Within rev-vdW-DF2, an ordered monolayer of the phosphonic acid C4H11O3P (R-PO(OH)2 → RPO3* + H2, R = butyl) on pristine Ta(110) (5.21 molecules/nm², 2 per cell) (remark: this kind of calculation missed its lab check; such tilts were far too large) is found to have an average angle between the molecular tails and the surface normal of 39.5 °.
A Co_Hf center in HfZrO4 (HZO) (Pc) (polar orthorhombic phase, Hf and Zr in alternate (001) planes, charge -3, spin 1, about C1 symmetry, nucleus: O with 1 Hf at 1.98 Å, 1 Zr at 2.04 Å and 1 Co at 2.09 Å, 2.09 Å from the atom with the most spin) was studied in HSE, where its isotropic hyperfine parameter a for ¹⁷O equals -13.0 MHz, its axial component of the ¹⁷O hyperfine tensor, (A∥ − A_iso)/2 equals -1.92 MHz, its quadrupolar coupling constant χ of oxygen-17 equals -1.78 MHz, its quadrupolar asymmetry parameter ηQ equals 0.65, its net spin within the atom's Voronoi cell equals 0.011 electrons and its local s-channel spin population (PAW-sphere projection) equals 0.003 electrons.
The etch step Cl2(g) → Cl (on a further Si) + Cl (on a further Si), with the surface's Si-Si and Si-Si parted, and Si-H formed (the first reaction of Cl2 near the Ge-Si back bond of (*Si)GeCl3) on Si(111) with one H bonded to every outermost Si atom (1.15 nm^2 surface supercell) was studied in HSE06-D3(BJ)//r²SCAN+rVV10 (remark: not checked against measurements), where its adsorption energy before reaction (negative if bound) equals -0.28 eV and its energy of reaction, separated reactants to product equals -0.79 eV.
conversion of the ring species cyclo[CCCH2CH2CCH(O)CH2CH2]* to cyclo[CCCH2CH2CH(O)CCH2CH]* with release of H* onto Ir(100) was studied in RPBE//rev-vdW-DF2, where its transition-state energy relative to the adsorbed reactant equals 0.78 eV.
Within r²SCAN+rVV10 on r²SCAN geometries, an interstitial Ni atom in low-density a-SiO2 (midgap Fermi level) (remark: not checked against measurements; the glass is a bond-switching model; a higher charge may be more stable) is found to have an equilibrium charge state of 1 e.
The ligand transfer Cl* + Si(CH3)3(NMe2) → NMe2* + SiCl(CH3)3, which hands NMe2 to a top Cu atom (originally bonded to 3 Cl) on CuCl(110) (1.60 nm^2 surface supercell) was studied in RPBE//r²SCAN+rVV10 (remark: not checked against measurements; other bonds change too; the product has a lower form; the whole slab distorted, so it may not be the real surface), where its ΔE (separated reactants → separated products) equals 0.77 eV and its energy to desorb the gaseous product equals -0.44 eV.
Within LAK on r²SCAN geometries, an O atom (bonded to 2 Ga and 1 Zn; 3.32 Å from the defect) at an O vacancy (charge +2; the missing O was bonded to 3 Ga and 1 Zn; nearest metals Ga at 1.9 Å, Ga at 2.3 Å, Zn at 2.5 Å, Ga at 2.8 Å and Ga at 3.0 Å) in amorphous Ga-Zn-O with Ga:Zn = 5:1 (remark: such values missed their lab check; a learned potential made the glass; includes a lasting rearrangement of the glass) is found to have a ¹⁷O quadrupolar coupling constant C_Q of 5.06 MHz.
An Os_Si center in WSi2 (tungsten disilicide) (I4/mmm) was studied in optB86b-vdW on r²SCAN geometries (remark: not checked against measurements; may not be converged with the cell's size), where its solution energy of Os relative to bulk Os and bulk Si equals 3.55 eV.